Computed values

We ran HSE06 on AlTa2C (R3m, #160) and found that its density of states within about 0.2 eV of the Fermi level is 0.267 states/eV per atom and its mean Fermi velocity is 6.958 10⁵ m/s. We ran OFR2 on a neutral Mg interstitial in Mg2Cd4S5Se (Cm) (36-atom cell) (remark: doubtful) and found that its net spin moment of the cell is 0.246 μB and its largest spin moment on one atom is 0.061 μB.